## Mg5Ag9 [Cm]
LDA results
bulk modulus B: 97 GPa

## tetragonal Al2CuPN4 [I-42m]
r²SCAN results
bulk modulus B: 221 GPa

## WPt10Au4 [C2/m]
r²SCAN results
bulk modulus B: 234 GPa

## orthorhombic V2CuO6 [Pbcn]
r2SCAN+U+rVV10 results
bulk modulus B: 162 GPa

## Na3BiO4 [P2/c]
r2SCAN+rVV10 results
bulk modulus B: 72 GPa

## rhombohedral PdK6I4 [R-3c]
r2SCAN+rVV10 results
bulk modulus B: 11 GPa

## trigonal MgBi2O6 [P321]
r²SCAN results
bulk modulus B: 122 GPa

## monoclinic FeSrO4 [P21/c]
r2SCAN+U results
bulk modulus B: 62 GPa

## rhombohedral ordered Mg0.5Cd0.5Te [R32]
r2SCAN+rVV10 results
bulk modulus B: 31 GPa

## monoclinic ordered ScGa0.5Al0.5Te3 [Cm]
r²SCAN results
bulk modulus B: 44 GPa

## trigonal Fe2YSi3 [P-3m1]
PBEsol results
bulk modulus B: 149 GPa

## triclinic W7Ta2 [P-1]
r²SCAN results
bulk modulus B: 292 GPa